Simulation summary

[ωB97X-D3(BJ)] gaseous S2, name: disulfur: S–S separation = 1.878 Å